Calculated properties

Q: What does r²SCAN give for Ti8CoIr7Rh8 [P2] (remark: doubtful: the cells may be in different spin or electronic states, so their differences needn't come from the stated change)?
A: The TiIrRh–TiCoRh mixing energy (P2/c endmembers as reference) is 7.605 meV/atom.

Task: estimate the r²SCAN result for Ti4Co3IrRh4 [P2/c] (remark: doubtful: the cells may be in different spin or electronic states, so their differences needn't come from the stated change).
Answer: TiIrRh–TiCoRh mixing energy (P2/c endmembers as reference) 33.97 meV/atom